DFT results

[DD-r2SCAN] cubic boron nitride, Ni_{B}, total magnetization (μB): 2 for q = +1, 3 for q = 0: (+/0) defect level above the top of the valence band = 0.37 eV, (+/0) defect level below the bottom of the conduction band = 6.31 eV
[harmonic transition-state theory on optB88-vdW//rev-vdW-DF2] surface reaction of adsorbed Si2H6 with adsorbed F, giving adsorbed SiH3SiH2 and HF, on Si-terminated tetragonal MoSi2(112) carrying 14.5 pre-adsorbed F per nm², 1.24 nm² surface supercell (remark: the same calculation in rev-vdW-DF2 missed its lab check on clean surfaces' barriers; the surface itself rearranges; the layer rearranges into a lower form than its reference; the layer has a lower arrangement that the search missed; the barrier may be too high, as the path starts above the reactants' lowest state; the layer rearranges into a higher form than its reference, and a lower one may exist; may include a further rebuilding of the surface): common logarithm of the rate constant of the forward reaction in s⁻¹ per site, at 200 °C and unit coverages = -18.2, common logarithm of the rate constant of the forward reaction in s⁻¹ per site, at 300 °C and unit coverages = -12.9, common logarithm of the rate constant of the forward reaction in s⁻¹ per site, at 400 °C and unit coverages = -9.1
[optB86b-vdW] van der Waals heterostructure of monolayer ZrS2 on polar monolayer In2Te3 (α-In2Se3 structure), 2×2/√3×√3 stacking, 30° rotation, mismatch taken up by the polar layer, its dipole and fourfold-coordinated side facing ZrS2 (remark: not checked against measurements; rough, as the gap is nearly or fully closed): electrostatic potential difference (top vacuum minus bottom vacuum) = -0.034 V
[DFT-r2SCAN] amorphous indium gallium oxide with an atomic In:Ga ratio of 1:2, O atom (bonded to 1 In and 2 Ga; 2.96 Å from the defect) at an O vacancy (charge +2; the missing O was bonded to 1 In and 2 Ga; nearest metals Ga at 2.0 Å, Ga at 2.1 Å, In at 2.2 Å, Ga at 3.3 Å and Ga at 3.5 Å) (remark: not checked against measurements; a learned potential made the glass; without the cell's charged background, about 0.2 eV higher per unit of positive charge; with the core hole its sign may differ): initial-state O 1s core-level shift (CLS) from the mean O binding energy in the defect-free film = 0.58 eV, initial-state O 1s core-level binding energy shift relative to the same atom in the defect-free structure = 0.25 eV
[r2SCAN ΔSCF on r2SCAN+rVV10 geometries] hydroxylated rutile SnO2(110), with 4.7 terminal OH and 4.7 bridging OH per nm², surface O atom (bonded to H and Sn, and to Ga of the adsorbate; donating an H bond to O; 0.1 Å above the adsorbate-free surface's top heavy atom) beside the adsorbed product of the step O-GaMe2* + H2O → O-GaMe(OH)* + CH4 (earlier: GaMe3 binds at O-H and loses Me as CH4), coverage 0.78 per nm² (remark: its lab check passed, but had no case like this; the product may have lower forms): EB(O 1s) (adsorbate-free surface E_vac = 0, calibrated to one experimental line) = 537.50 eV, EB(O 1s) − EB(substrate O 1s) = 1.50 eV, O 1s initial-state shift vs. the substrate line = 0.50 eV, relaxation contribution to the O 1s chemical shift with respect to the substrate peak = 1.00 eV
[HISS] beta-trisilicon tetranitride (P6_3/m, No. 176), Vac_{N}–H_{i} center, at the N site with 3 Si neighbors (average distance 1.74 Å), spin moment 0 μB in the -2 charge state and 1 μB in the -3 charge state (remark: such values missed their lab check): emission linewidth at 0 K for hole capture by the -3 charge state = 0.66 eV
[transition-state theory on r2SCAN+rVV10] isolated Ni adatom on the bare TaC(100) surface (remark: this method missed its lab check on barriers): Γ_hop per path in the easiest direction at 25 °C = 8.3e+07 s⁻¹, Γ_hop per path in the easiest direction at 100 °C = 5.7e+08 s⁻¹, Γ_hop per path in the easiest direction at 250 °C = 5.1e+09 s⁻¹, Γ_hop per path in the easiest direction at 400 °C = 1.7e+10 s⁻¹
[rev-vdW-DF2] solid Zn(C8H14NO)2 (C8H14NO has SMILES CCCN=C(C)C=C(C)[O-]), molecular solid, SG C2, 2 f.u./primitive cell (remark: this method missed its lab check on differences between like compounds): ZPE(gas) − ZPE(crystal) = -5.1 kJ/mol
[r2SCAN+rVV10] GeSe2 in the amorphous state, reaction Ge-Se + NH3 → Ge-NH2 + H-Se of one molecule with one Ge-Se bond, transition structure for scission of a representative 2.4 Å bond in a 101° Ge–Se–Ge bridge, target Ge bound to 4 Se, departing Se to 2 Ge (remark: a learned potential made the glass; the highest of 2 saddles; a higher saddle may lie on the way): Bader charge on Ge at the site of attack = 1.27 e, Bader charge q(Se) of the leaving atom = -0.19 e, Bader charge on the N atom of the molecule = -1.32 e, Bader charge on the transferred H atom = -0.02 e
[DD-r2SCAN] β-gallium sesquioxide (C2/m, No. 12), Fe_{Ga}–Sn_{Ga} center, most stable configuration of each charge state (remark: the supercell may bias an open shell's anisotropy; not checked against measurements): P_min (q = 0), lowest principal value of the elastic dipole tensor Pij (P > 0 for expansion) = 11.4 eV, middle principal value of the elastic dipole tensor Pij at q = 0 (positive = expands the crystal) = 12.6 eV, maximum eigenvalue of the elastic dipole tensor Pij for q = 0 (positive = expansive) = 16.1 eV
[r2SCAN on HSE06 geometries] hafnium(IV) silicate (I4_1/amd, No. 141), Mn_{Hf}, charge -1, spin 2, about C2v symmetry, nucleus: O with 1 Si at 1.63 Å, 1 Mn at 2.10 Å and 1 Hf at 2.21 Å, 2.1 Å from the atom with the most spin, mean of 2 alike: spin density integrated over the atom's Voronoi cell = 0.025 electrons
[BEEF-vdW on rev-vdW-DF2 geometries] bare α-Al2O3(1-102), ordered monolayer of the phosphonic acid C10H6F17O3P (R-PO(OH)2 → RPO3H* + H*, R = 1H,1H,2H,2H-perfluorodecyl, H* on a surface anion) (remark: this kind of calculation missed its lab check; at one density or more, protons moved, so the layer isn't quite the equation's product): most stable coverage by energy per molecule (among 2.05, 2.74 and 3.08) = 2.74 molecules/nm²